{"formula": "WO3", "sg": "Pm-3m", "case": "uniaxial strain ∥ [110]: -1%", "expt.": "unstrained WO3 (P21/c): electron mass = 0.9 m_e (298 K, approximate value)", "xc": "vdW-DF-C09", "remark": "doubtful", "mean electron effective mass [electron masses]": 0.22}
{"formula": "ZnCo2S4", "sg": "Fd-3m", "xc": "DFT (PBEsol)", "lattice constant a [Å]": 9.483, "density [g/cm³]": 4.852, "mean distance to the nearest neighbour [Å]": 2.242, "shortest distance from S to its first shell of neighbours [Å]": 2.230, "longest distance from S to its first shell of neighbours [Å]": 2.314}
{"formula": "rocksalt RbF", "sg": "Fm-3m", "case": "biaxially strained by -3% in the (110) plane", "expt.": "unstrained RbF (rock salt, Fm-3m): band gap = 10.3 eV (mostly low-temperature values)", "xc": "GW (G0W0@LDA)", "calculated band gap [eV]": 9.18}
{"formula": "InAl3N4", "sg": "P3m1", "xc": "DFT (PBEsol)", "static dielectric constant": 9.8}